Computed values

CaZrO3/LaAlxSc1−xO3 (x = 0.25), strained to BaTiO3 (001) by a dielectric-dependent hybrid + spin-orbit coupling => valence band offset ΔE_v (positive if lower in the second layer) -0.535 eV, calculated bandgap of the first layer 6.174 eV, calculated bandgap of the second layer 6.280 eV
chalcopyrite AgAlTe2 (110) covered by tetragonal InGaSb2 (112) [zincblende (110)], lattice match 2 by r2SCAN+rVV10 with HSE06 band edges (remark: not checked against measurements) => valence band offset ΔE_v (positive if lower in the substrate) 0.93 eV, conduction band offset ΔE_c (positive if lower in the substrate) -0.92 eV
film of orthorhombic BaPd (010) on orthorhombic InI (001) by r2SCAN+rVV10 (remark: this method failed a lab check: work of separation) => work of interfacial separation 0.92 J/m^2
Cu (111) deposited on Nb2O5 (110) by r2SCAN+rVV10 (remark: this method failed a lab check: a work of adhesion's change between two substrates) => work of separation (WoS) 0.96 J/m^2, adhesion energy W_ad (capped at twice the metal's surface energy) 0.96 J/m^2, θ_c 119 deg
O as an interstitial at the interface of Ge on Si(110), 1.59×10¹⁴ per cm² by hybrid DFT (HSE06) => E_seg (from bulk Si) -0.03 eV, E_seg (from bulk Ge) -1.60 eV, solute energy difference (germanium interior minus silicon interior) 1.57 eV, band offset shift (Ge − Si) 0.01 eV
film of tetragonal Nb3Si2 (100) on hexagonal NiAs (10-10) by r2SCAN+rVV10 => work of interfacial separation 3.00 J/m^2, d_min (film–substrate) 2.31 Å, work function of the film minus that of the substrate -1.64 eV
film of FeB-type ZrGe (001) on orthorhombic GeSe (100) by r2SCAN+rVV10 => d_min (film–substrate) 2.57 Å, dipole potential step across the interface -0.10 eV
film of ferroelectric orthorhombic HfO2 (210) on wurtzite-derived Zn2PN3 (100) by r2SCAN+rVV10 => work of interfacial separation 1.95 J/m^2, d_min (film–substrate) 1.94 Å, dipole potential step across the interface -0.08 eV
Pm-3m NiAl(110) on Cc Cu2GeSe3(010) by r2SCAN+rVV10 with HSE06 band edges (remark: this method failed a lab check: a barrier's change between two metals on one substrate) => electron barrier height -0.02 eV, hole barrier height 0.50 eV
film of CsCl-type VTc (100) on tetragonal CaHCl (001) by r2SCAN+rVV10 (remark: this method failed a lab check: work of separation) => work of interfacial separation 0.70 J/m^2
double-layer V2Te2O7F2 by r2SCAN+rVV10 (remark: this method failed a lab check: normal stiffness) => normal traction–separation stiffness 156.8 GPa/nm
tetragonal ZnSnP2 (110) covered by cubic AlP (110), lattice match 4 by r2SCAN+rVV10 with HSE06 band edges (remark: this method missed its lab check) => valence band offset ΔE_v (positive if lower in the substrate) -0.87 eV, conduction band offset ΔE_c (positive if lower in the substrate) -0.32 eV